Computed values

formula & space group & theory & real part of the relative permittivity at 633 nm & dielectric loss factor ε″ at 633 nm wavelength \\
\hline
Y$_{6}$PdSe$_{3}$S$_{2}$ & C2/m, No. 12 & r2SCAN & -4.3 & 6.0 \\
TiRhPtCu & F$\bar{4}$3m, No. 216 & r2SCAN & 11 & 18 \\
TiMn$_{2}$C & P4/nmm, No. 129 & r2SCAN & 7.0 & 19 \\
MnRu$_{2}$Ir$_{5}$ & I4/mmm, No. 139 & r2SCAN & -18 & 43 \\
CaRuBN & P4/nmm, No. 129 & r2SCAN & -0.78 & 7.6 \\
Y$_{6}$PdSe$_{5}$ & C2/m, No. 12 & r2SCAN & -4.2 & 7.3 \\
LaAuIn4 & Cmcm & r2SCAN & -8.6 & 24 \\
Sr$_{8}$In$_{2}$Al & Immm, No. 71 & r2SCAN & -3.2 & 12 \\
Pd$_{3}$AgSb$_{8}$ & R$\bar{3}$, No. 148 & r2SCAN & -1.7 & 32 \\
Hf4Mn & I4/m & r2SCAN & 5.6 & 20 \\
Ta$_{4}$ZnC$_{3}$ & P6$_{3}$/mmc, No. 194 & r2SCAN & 6.7 & 23 \\
ScMg2CBi & P4/mmm & r2SCAN & 14 & 22 \\
Y$_{3}$Mg$_{4}$Pt$_{4}$ & Immm, No. 71 & r2SCAN & -10 & 16 \\
Yb$_{2}$YSbO$_{6}$ & P2$_{1}$/c, No. 14 & r2SCAN & 6.1 & 0.82 \\
Ca$_{3}$Pt$_{4}$Ga$_{4}$ & I$\bar{4}$3m, No. 217 & r2SCAN & -5.5 & 12 \\
Hf$_{3}$IrN & Cmcm, No. 63 & r2SCAN & 0.30 & 18 \\